First-principles data

formula & symmetry & theory & shear modulus [GPa] & Young's modulus [GPa] \\
\hline
GaAlTa2O8 & I-4 & r2SCAN & 86.8 & 234 \\